First-principles data

## A-type lanthanum sesquioxide, vacancy–Ge defect pair (Vac_O–Ge_La), charge 0, spin 1/2, on the O site with 4 La at a mean 2.39 Å, about Cs symmetry, nucleus: O with 4 La at 2.32 to 2.57 Å, part of the defect, 3.39 Å from the atom with the most spin
hybrid DFT (HSE06) results
remark: this charge is never the stable one
isotropic ¹⁷O hyperfine coupling a: -6.21 MHz
axial ¹⁷O hyperfine coupling b (A∥ = a + 2b): -2.16 MHz
quadrupole coupling eQVzz/h of ¹⁷O: -1.38 MHz
field-gradient asymmetry η: 0.02
net spin on the atom (in its Voronoi cell): 0.026 electrons
net s spin on the atom (in its PAW sphere): 0.001 electrons

## HfZrO4 [Pc], N on O's site next to Y on Zr's site, polar orthorhombic phase, Hf and Zr in alternate (001) planes, charge +1, spin 1/2, on the O site with 2 Hf and 1 Zr at a mean 2.11 Å, about C1 symmetry, nucleus: N with 1 O at 1.36 Å, 2 Hf at 2.16 to 2.23 Å and 1 Y at 2.62 Å, part of the defect and with the most spin
r2SCAN on HSE06 geometries results
quadrupole coupling eQVzz/h of ¹⁴N: -6.87 MHz
net spin on the atom (in its Voronoi cell): 0.658 electrons

## adsorbate-free zinc-blende ZnS(110) surface, etch step XeF2(g) → F (on 1 Zn) + XeF (on 1 S) (XeF2 breaking its Xe-F bond), simulation cell with a 1.22 nm² cross-section parallel to the surface
RPBE//r2SCAN+rVV10 results
remark: not checked against measurements
adsorption energy before reaction (negative if bound): -0.04 eV
reaction energy (from the separated reactants to the product): 0.10 eV

## splitting of RuH2(PF3)4* into RuH2(PF3)3* and PF3* on the (0001) face of ruthenium with preadsorbed oxygen at 7.5 × 10¹⁴ cm⁻², 1.59 nm² of surface per periodic cell
harmonic transition-state theory on optB88-vdW//rev-vdW-DF2 results
remark: the same calculation in rev-vdW-DF2 missed its lab check on clean surfaces' barriers; an earlier saddle may be higher; may be too fast, as any rise to the separated fragments isn't counted; further bonds break past the saddle
log10 of the reaction probability per collision from the gas (300 °C, if the layer doesn't block it): -0.1

## Si(001)-(2×1) surface terminated with hydrogen except at the reaction site, band of the O-H stretch of OH bonded to Si (one mode per cell) at the reacting site after the step H2O(g) → OH* + H* (at the two atoms of one dimer (bare Si and bare Ge)), cell covering 2.4 square nanometres
DFT-PBEsol results
remark: not checked against measurements; the product may have lower forms; rough, from few k-points
infrared intensity (per cell, summed over both in-plane directions): 140 km/mol

## β-Si3N4(0001) surface with 6.0 NH2 groups and 6.0 NH groups per nm², etch step (*N)2(*NH)SiF + HF(g) + MeOH(g) → (*N)2SiF2···*NH2 + CH3OH(g) (HF adding across the Si-N back bond (to *NH), with MeOH as the proton's relay), computational cell spanning 1.50 nm² in the surface plane
rev-vdW-DF2//r2SCAN+rVV10 results
remark: r2SCAN+rVV10 missed its lab check on barriers; a higher saddle may lie on the way
activation barrier (from the adsorbed state): 1.29 eV
transition-state energy (relative to the separated reactants): -0.14 eV
reverse barrier (from the adsorbed products): 0.33 eV
overall barrier (largest rise from any state to a later one, desorption included): 1.60 eV

## amorphous In-Ga-Zn-O (In:Ga:Zn = 2:1:3), In atom (neighbours O at 2.15, 2.16, 2.19 and 2.44 Å; nearest metal Zn at 3.03 Å; 1.8 Å from the defect) with the most spin in its sphere at an O vacancy with one H 3.0 Å away (charge 0; as H on metal; the missing O was bonded to 2 In and 2 Zn; the metals nearest to the vacant site are In at 1.8 Å, Zn at 2.1 Å, Zn at 2.1 Å, Zn at 2.5 Å and Zn at 3.4 Å)
LAK on r2SCAN geometries results
remark: not checked against measurements; a learned potential made the glass; the structure isn't a minimum in HSE06; the isotropic part lacks core polarization; this form is never the stable one in HSE06
isotropic ¹¹⁵In hyperfine coupling: 2971 MHz
principal ¹¹⁵In hyperfine value (smallest in size): 2893 MHz
principal ¹¹⁵In hyperfine value (middle in size): 2898 MHz
principal ¹¹⁵In hyperfine value (largest in size): 3121 MHz

## In-Ga-O in the amorphous phase (In:Ga at. ratio 1:5), O atom (bonded to 2 In and 1 Ga; 2.75 Å from the defect) at an O vacancy (charge 0; the missing O was bonded to 3 Ga; nearest metals Ga at 1.5 Å, Ga at 2.0 Å, Ga at 2.1 Å, In at 3.5 Å and Ga at 3.7 Å)
HSE06 on r2SCAN geometries results
remark: such values missed their lab check; a learned potential made the glass
quadrupole coupling C_Q of ¹⁷O: 5.66 MHz

## CHCHCHCHCCHCH(a) → CHCHCCHCH(a) + C2H2(a) on the rhodium (100) surface
r2SCAN+rVV10//rev-vdW-DF2 results
remark: the same calculation in rev-vdW-DF2 missed its lab check
activation barrier from the adsorbed reactant: 0.94 eV

## Fe interstitial in a-Al2O3, charge state q = +2, arithmetic mean over cells
r2SCAN+rVV10 on r2SCAN geometries results
remark: not checked against measurements; a learned potential made the glass; the glass settles at the lowest site, which raises the barrier
barrier to migrate 10 Å from its lowest site: 2.80 eV

## reaction MoCp(CO)2(NO)* + O* → Mo(cyclo[CCHCHCHCH])(CO)2(NO)* + OH* on Mo(321)
harmonic transition-state theory on rev-vdW-DF2 results
remark: this method missed its lab check on barriers; an adsorbate's ring lies on the surface, and has nearly left its metal
log10 of the backward rate constant in s⁻¹ (300 °C, per site at unit coverages): -2.2

## Ni(CH2CHCH2)2* + H* → Ni(CH2CHCH2)* + CH3CHCH2* on Al-terminated Ni2Al3(10-11)
r2SCAN+rVV10//rev-vdW-DF2 results
remark: this method puts whole depositions too far uphill
reaction energy (each species adsorbed separately): -0.86 eV

## the reaction Al(N(CH3)2)2* → Al(N(CH3)2)* + N(CH3)2* on η2-CuAl(001)
non-spin-polarized r2SCAN+rVV10//rev-vdW-DF2 results
remark: the same calculation in rev-vdW-DF2 missed its lab check; these minima needn't be the lowest
forward barrier from the local minimum just before the transition state: 1.430 eV
reverse barrier from the local minimum just after the transition state: 0.098 eV

## bare MgO(100), N atom (bonded to 2 C and Hf) of intact adsorbed Hf(NEtMe)4, coverage 0.71 per nm²
PBEsol ΔSCF on r2SCAN+rVV10 geometries results
remark: not checked against measurements
core-level N 1s binding-energy shift (relative to N bonded to 2 C and Hf in gaseous Hf(NEtMe)4): -1.00 eV

## additional O atom in a-Ru70Ta30, avg. over cells, w/o tunneling
r2SCAN + harmonic transition-state theory results
remark: not checked against measurements; the glass itself settled at a site, which makes this unsure; a most stable site has a host atom moved to another place, and a lower one may have been missed; for H in metallic glasses such barriers are mostly above the measured ones; a learned potential made the glass; may be off by several orders of magnitude
log10 of the diffusivity in m²/s (25 °C): -41.1
log10 of the diffusivity in m²/s (100 °C): -34.2
log10 of the diffusivity in m²/s (400 °C): -22.0

## near-interface H interstitial in the h-BN/ML WSe2 heterostructure, 3.3 Å into the h-BN from interface 2, bonded to 1 N at charge +1, bonded to 2 B at charge -1, Fermi level at the VBM of monolayer WSe2, against H2 molecules
r2SCAN+rVV10 results
remark: one site in one model; includes a wider rearrangement of the stack; not converged with the cell's size; not checked against measurements
formation energy (charge +1): 0.68 eV
formation energy (charge 0): 2.55 eV
formation energy (charge -1): 3.05 eV

## oxygen vacancy in amorphous In–Hf–Zn–O (In:Hf:Zn = 3:1:2), mean across sites, EF at CBM, reservoir ½O2
DD-PBE0 results
remark: a learned potential made the glass; not checked against measurements; some of its traps are shallow in r2SCAN, and may ionise in a larger cell; at some sites another trap is over 1 eV lower
formation energy (charge 0): 3.75 eV

## In-Ga-O in the amorphous phase (In:Ga at. ratio 3:1), O atom (of a hydroxyl; neighbours In at 2.20 Å (which has 5 O), In at 2.24 Å (6 O), In at 2.27 Å (6 O); H at 1.017 Å; 1.02 Å from the defect) at an O vacancy holding two H (charge +2; as one H on metal and a hydroxyl; the missing O was bonded to 4 In; nearest metals In at 2.2 Å, In at 2.2 Å, In at 2.2 Å, In at 2.7 Å and In at 3.8 Å)
HSE06 ΔSCF on r2SCAN geometries results
remark: a learned potential made the glass; without the cell's charged background, about 0.2 eV higher per unit of positive charge
core-level O 1s binding-energy shift (relative to its element's mean in the defect-free film): 1.14 eV

## the reaction CH* → C* + H* on Ir(111) precovered with 9.7 O per nm², 1.03 nm² cell
harmonic transition-state theory on optB88-vdW//rev-vdW-DF2 results
remark: the same calculation in rev-vdW-DF2 missed its lab check on clean surfaces' barriers; the layer rearranges into a higher form than its reference, and a lower one may exist; the barrier may be too high, as the path starts above the reactants' lowest state; the search may have missed a lower arrangement of the layer
log10 of the forward rate constant in s⁻¹ (200 °C): -3.7
log10 of the forward rate constant in s⁻¹ (300 °C): -0.7
log10 of the forward rate constant in s⁻¹ (400 °C): 1.4
log10 of the backward rate constant in s⁻¹ (300 °C, per site at unit coverages): 12.4

## the aqueous cleavage of the Ta-O bond of TaO(OH)2-OTaO(OH)2 (a cluster model of Ta2O5) by HCl, 3 further explicit waters, etchant at 1 mol/L, its parts already together, a path on which the metal first binds the new group
ωB97M-V/SMD//B3LYP-D4 results
remark: this method missed its lab check; rough, as its top isn't a saddle; the metal has fewer neighbors than in many solids, so may react far more easily than its film; the metal may hold too few waters; ωB97M-V's barriers on metals are below measured ones; forms with a further bridge, which can be much lower, were left out
Gibbs energy barrier at 25 °C (largest rise from the reactants or any minimum reached first, even off the path): 64.0 kJ/mol
log10 of the Eyring rate per bond in s⁻¹ (25 °C, 1 mol/L of preassociated etchant): 1.6

## hydroxylated monoclinic ZrO2(-111), with 4.5 bridging OH per nm², N atom (bonded to 2 H and N; donating an H bond to O) of intact adsorbed N2H4, coverage 0.75 per nm²
PBEsol ΔSCF on r2SCAN+rVV10 geometries results
remark: its lab check passed, but had no case like this
core-level N 1s binding energy (from the vacuum level of the adsorbate-free surface, calibrated to one measured line): 404.92 eV

## α-cristobalite SiO2(101) with 4.9 OCH3 per nm², etch step (*O)3Si(OCH3) + HF(g) + NH3(g) → (*O)2SiF(OCH3) + *OH + NH3(g) (HF breaking the Si-O back bond, with NH3 as the proton's relay), computational cell spanning 1.63 nm² in the surface plane
RPBE//r2SCAN+rVV10 results
remark: r2SCAN+rVV10 missed its lab check on barriers
activation barrier (from the adsorbed state): 1.53 eV
transition-state energy (relative to the separated reactants): 1.22 eV
reverse barrier (from the adsorbed products): 0.00 eV

## cubic elemental tantalum (Ta) [Im-3m], S interstitial defect, in equilibrium with H2S and H2 at 1 bar each, compound phases excluded
DFT (r2SCAN) results
remark: not checked against measurements; beyond the dilute limit, so only a formal value
log10 of the solubility in S atoms per host atom (100 °C): 0.8
log10 of the solubility in S atoms per host atom (400 °C): -0.7
log10 of the solubility in S atoms per host atom (800 °C): -1.2

## Si0.5Ge0.5(100)-(2×1) with one H per dimer atom plus 19.6 additional O per nm², recoil ejection of H from the surface, primary knock-on atom H, 0.63 Å deeper than the outermost atom, 1 H–O bond to the slab, directed along the normal toward vacuum, 1.22 nm² cell, 0 K
HSE06 on r2SCAN geometries results
remark: not checked against measurements
frozen-atom removal energy (to take neutral H far away with every atom frozen): 5.39 eV